With r²SCAN, we obtain for CdSn₂Se₃ (#71) a formation energy from the elements of -0.48 eV per atom. With r²SCAN, we obtain for Nb₅Cr₄ (#139) a formation energy from the elements of 0.20 eV per atom. With SOGGA, we obtain for CaYAu2Sn2 (P-3m1) a formation energy from the elements of -0.78 eV per atom. Calculations on Sr₂CaNBi (#123) with HSE06 (remark: doubtful: it includes the strain energy of another functional's geometry) yield a formation energy from the elements of -0.98 eV per atom. Calculations on ordered Rb₀.₅Na₀.₅PbP (#156) with r²SCAN yield a formation energy from the elements of -0.36 eV per atom. With r²SCAN, we obtain for CuHgAlTe₃ (#8) a formation energy from the elements of -0.34 eV per atom. Calculations on MgNiPI (Pmm2) with r²SCAN yield a formation energy from the elements of -0.32 eV per atom. With PET-OMAD-S (machine-learned potential), we obtain for Sn₅Cd₂Se₃Te₄ (#44) a formation energy from the elements of -0.34 eV per atom. Calculations on ordered Mg₀.₅Zn₀.₅S₀.₇₅Se₀.₂₅ (#160) with PBEsol yield a formation energy from the elements of -1.06 eV per atom. With r²SCAN, we obtain for YLu2Cu3 (P4/mmm) a formation energy from the elements of -0.27 eV per atom. With PBEsol, we obtain for Hg₂BeSeTe₂ (#156) a formation energy from the elements of -0.15 eV per atom. With r²SCAN, we obtain for MgCd₂Zn₄Te₇ (#160) a formation energy from the elements of -0.62 eV per atom.